Within r2SCAN+rVV10, WF6 on wurtzite ZnO(0001) fluorinated with 5.6 nm⁻² bridging F (undissociated, 0.92 molecules/nm²) (remark: the slab has an unscreened polarization field; at best metastable, as a reacted form is lower in r2SCAN+rVV10; a bond of the surface opens) is found to have a minimum F-Zn distance between adsorbate F and surface Zn of 2.08 Å, a minimum W-F distance between adsorbate W and surface F of 1.97 Å and a largest change in W–F bond distance upon adsorption of 0.172 Å.